DFT results

## Ni8PtY3 in Cm, neutral Y-on-Ni antisite (site 3 of 4), 36-atom cell, from the pure elements
PET-OMat-S (machine-learned potential) results
formation energy: 1.43 eV

## chalcopyrite ZGP in I-42d
HSE results
shear modulus (Hill average): 53.66 GPa
Young's modulus (Hill average): 132.4 GPa
elastic constant C11: 132.9 GPa
elastic constant C12: 56.30 GPa
elastic constant C13: 59.12 GPa
elastic constant C33: 132.8 GPa

## Ba4Au3Zn in Pmm2, In substituting for Zn, 1 in 4
r²SCAN results
lattice constant a: 4.574 Å
lattice constant b: 4.921 Å
lattice constant c: 12.29 Å
mean distance from the doped site to its 2 nearest neighbours: 3.016 Å
change in volume per atom: 0.959 %

## NiCu3TeSe3 in R3m
PBEsol+DMFT results
largest lasting moment of a d shell in the paramagnet: 0.177 μB
largest instantaneous moment of a d shell: 1.097 μB
mass enhancement of the quasiparticles: 1.198

## Sn2CuAu in P3m1, In substituting for Sn (site 4 of 8), 1 in 24
SOGGA results
remark: doubtful: it includes the strain energy of another functional's geometry
substitution energy: 0.06 eV

## Ag6ZnGa5 in C2/m
r²SCAN results
density of states within about 0.4 eV of the Fermi level: 0.305 states/eV per atom

## BaSc2O4 in I41/amd, Pb substituting for Sc, 1 in 8
HSE results
computed widest gap near the Fermi level: 3.013 eV
computed gap between filled and empty levels: 0.000 eV

## Ir6Zr2HfSc3 in Cmmm
PET-OMat-S (machine-learned potential) results
shear modulus (Hill average): 64.16 GPa
Young's modulus (Hill average): 170.6 GPa
highest zone-centre vibration of the computed cell: 278.9 cm⁻¹
energy of mixing from ScHfIr2 and ScZrIr2 in the P4/mmm structure: 1.961 meV/atom
Poisson's ratio (Hill average): 0.329
longitudinal speed of sound in a polycrystal: 4.388 km/s